First-principles data

Q: What does PBE0-D3(BJ)//ωB97X-D3(BJ) give for the gas-phase reaction HF + Si(OCH3)(OSiH3)3 → Si(OH)(OSiH3)3 + CH3F (second reactant: a molecular model of a methoxy group; surface modeled: silica) (remark: not checked against measurements)?
A: The enthalpic barrier at 298 K from infinitely separated reactants along the singlet reaction path is 252.4 kJ/mol.

Q: What does ωB97M(2)//PBE0-D3(BJ) give for the gas-phase reaction B(NHMe)3 → BH(NHMe)2 + HN=CH2 (remark: not checked against measurements)?
A: The enthalpy of activation at 298 K (one step) is 319.0 kJ/mol.